We ran MACE-MPA-0 (machine-learned potential) on CaGaF5 (Immm) and found that its bulk elastic modulus is 73 GPa.

When Cd<sub>5</sub>ZnS<sub>4</sub>Te<sub>2</sub> (P3m1) is calculated with Stillinger-Weber (force field), the bulk elastic modulus is 62 GPa.

We ran r2SCAN on IrGe (Pnma) and found that its bulk elastic modulus is 184 GPa.

We ran PET-MAD-S 1.6 (machine-learned potential) on PAs3Te6 (P21/m) and found that its bulk elastic modulus is 13 GPa.